First-principles data

formula, symmetry, theory, result
CsAlF4·2H2O, C2/c, r²SCAN, mean Bader charge (Cs) 0.93 e; mean Bader charge (Al) 2.63 e; mean Bader charge (O) -1.37 e; mean Bader charge (H) 0.67 e; mean Bader charge (F) -0.88 e
theta-aluminium oxide, -, r²SCAN, mean electron effective mass 0.40 m_e
HfZr4C4, I4/m, r²SCAN, states at the Fermi level 0.24 per eV per atom
Sn2AuCuY2, Pm, r²SCAN, nearest neighbours (Cu–Sn) 2.75 Å; nearest neighbours (Y–Cu) 2.80 Å; nearest neighbours (Au–Sn) 2.85 Å
V2BaNa2O7, R32, r²SCAN, mean electron effective mass 8.20 m_e
LiICl6, C2/m, r²SCAN+SOC, valence spin splitting 0.00 meV; valence spin splitting coefficient α 0.00 eV Å; conduction spin splitting 0.00 meV; conduction spin splitting coefficient α 0.00 eV Å
Ti5Sn3N, P63/mcm, r²SCAN, colour CIELAB (L*) 75; colour CIELAB (a*) -1; colour CIELAB (b*) -1; colour CIELAB (C*) 1
MoYbRa2O6, R-3m, r²SCAN+U, "sizes of spin moments (with spin-orbit coupling, Yb) 0.67 μB; sizes of spin moments (with spin-orbit coupling, Mo) 0.48 μB; net spin moment (with spin-orbit coupling) 0.09 μB per formula unit"
In4Ba3Ge4, Immm, r²SCAN, formation energy -0.46 eV/atom
La2Au2Ga, P4/mbm, r²SCAN, "electrons per atom (filled shells, Ga 4s) 1.4; band centre from the Fermi level (filled shells, Ga 4s) -5.69 eV; electrons per atom (filled shells, Ga 4p) 2.2; band centre from the Fermi level (filled shells, Ga 4p) -1.65 eV"
C7H16F3NO3S, P-1, r²SCAN+rVV10 shifted to the HSE06 gap, refractive index at long wavelengths 1.50; electronic permittivity 2.24; refractive index at 589 nm 1.50; birefringence at long wavelengths 0.018; birefringence at 589 nm 0.019; Abbe number 81
Np3Se5, Pnma, r²SCAN shifted to the HSE06 gap, refractive index at 589 nm (along a) 3.04; refractive index at 589 nm (along b) 3.23; refractive index at 589 nm (along c) 3.24